DFT results

Within DFT-PBEsol, neutral Va_Pt (site 2 of 3) in Ni7 Pd1 Pt3 (P1, No. 1) (33-atom supercell, elemental reference states) is found to have an E_f of 1.82 eV.
Within HSE06+D3(BJ), a neutral Ta interstitial in TiHfTaSe6 (P3m1) (36-atom cell, from the pure elements) (remark: doubtful: it includes the strain energy of another functional's geometry) is found to have an E_f of -1.00 eV.
Neutral Zr_Ni (10-fold site) in Ni12 Zr1 (I4/mmm, No. 139) (supercell size: 26 atoms, chemical potential limit: Zr-rich) was studied in DFT-PBEsol, where its E_f equals 0.20 eV.
Neutral La_i in Fe1 Ga3 Ge2 La3 (P31m, No. 157) (27-atom supercell, elemental reference states) was studied in DFT-r2SCAN (remark: doubtful: the cells may be in different spin or electronic states, so their differences needn't come from the stated change), where its E_f equals 2.19 eV.
Neutral Va_Al in Al1 In2 N3 (P63mc, No. 186) (48-atom supercell, elemental reference states) was studied in SCAN+rVV10 (remark: doubtful: it includes the strain energy of another functional's geometry), where its E_f equals 7.88 eV.
Neutral Va_Co in C4 Co1 Cs1 O4 (I-4, No. 82) (40-atom supercell, elemental reference states) was studied in r2SCAN+rVV10 (remark: doubtful: the cell isn't fully relaxed), where its E_f equals 5.18 eV.
Within optPBE-vdW, a neutral La vacancy (site 2 of 2) in CaLa2Se4 (P2/m) (28-atom cell, from the pure elements) (remark: doubtful: it includes the strain energy of another functional's geometry) is found to have an E_f of 8.23 eV.
Within optB86b-vdW, a neutral Al vacancy in YbAl2 (Fd-3m) (24-atom cell, Yb-rich) (remark: doubtful: it includes the strain energy of another functional's geometry) is found to have an E_f of 0.94 eV.
Within MACE-MPA-0 (machine-learned potential), neutral Va_Fe in Fe1 Rb1 Se2 (C2/c, No. 15) (32-atom supercell, elemental reference states) is found to have an E_f of 1.33 eV.
A neutral Se interstitial in MgSc5Se6 (C2/m) (36-atom cell, from the pure elements) was studied in MACE-MPA-0 (machine-learned potential), where its E_f equals 2.28 eV.
Within DFT (LDA), a neutral H interstitial in NiCu3 (I4/mmm) (32-atom cell, Cu-rich) (remark: doubtful: it includes the strain energy of another functional's geometry) is found to have an E_f of -0.37 eV.
Within PET-OMat-S+D3(BJ) (machine-learned potential), a neutral Ga-on-Nb antisite in Nb2Ga3Al3 (P-4m2) (32-atom cell, from the pure elements) is found to have an E_f of 2.78 eV.